Simulation summary

rev-vdW-DF2 run on the transition state for diffusion of Si into the Al/Ru-terminated RuAl(110) surface, 1.3 Si atoms/nm², between its most stable site on the surface and that 2.15 to 4.3 Å deep (remark: the saddle leads to a state with a displaced host atom) finished: vibrational frequency of Si in the fixed host (lower of two modes across the path) = 417 cm⁻¹, vibrational frequency of Si in the fixed host (higher of two modes across the path) = 505 cm⁻¹